Formula  Symmetry  System  Functional  Remark  Result
Pb5SnSe3S3  P4/mmm  -  PBEsol  -  mean atomic volume 27 A^3/atom
ordered Ta0.5Nb0.5Sn2  I422  -  HSE06  -  formation energy from the elements -0.1 eV per atom
MnRh2Al4  P4/mmm  -  BLYP  -  density of states within about 0.4 eV of the Fermi energy 0.498 states/eV per atom; maximum local spin moment 2.047 μ_B
ordered NaBa0.5Sr0.5BO3  Cm  +2% biaxial strain in the (100) plane  r²SCAN  -  electron band mass 0.53 m₀
Sn4Ge2S3Te3  P2/m  at 6 GPa  TASK  -  calculated energy band gap 0.0 eV
LaAlGa2O6  R-3  -  HSE06  doubtful: it includes the strain energy of another functional's geometry  formation energy from the elements -2.7 eV per atom
As8Te3  R-3m  at 2 GPa  r2SCAN+rVV10  doubtful: the k-mesh, or the interpolation on it, may be too coarse  density of states within about 0.4 eV of the Fermi energy 0.210 states/eV per atom
FePt2Ni  P4/mmm  -  r²SCAN  -  density of states within about 0.2 eV of the Fermi energy 0.596 states/eV per atom; Fermi velocity averaged over the Fermi surface 4.268 10⁵ m/s; spin polarization ratio near the Fermi energy -53.53 %; maximum local spin moment 3.416 μ_B